Q: What does AM05 give for zinc at the aluminum position (ZnAl) in Rh2O3(II)-type aluminum oxide (1 in 16)?
A: The theoretical largest energy gap near the Fermi level is 5.052 eV and the theoretical energy gap between occupied and unoccupied states is 0.000 eV.
In the lab, undoped Al2O3 (phase not stated) shows a band gap of 8.8 eV.

Task: estimate the SevenNet-l3i5 (machine-learned potential) result for the Ag-Cu compound AgCu9 in #123.
Answer: mean atomic volume 12.5 Å³/atom

Q: What does DFT (LDA) give for indium tin vanadium bromide (InSnVBr6) in #149?
A: The maximum site-projected spin moment is 2.415 μB.

Task: estimate the DFT-r2SCAN result for gallium at the cadmium position (GaCd) (site 4 of 4) in HgCd4SeTe4 in #8 (1 in 12) (remark: doubtful).
Answer: substitution energy E_sub 1.00 eV